At the HSE06 level, FeAlO₃ (R3̄) shows a calculated smallest direct gap of 3.56 eV.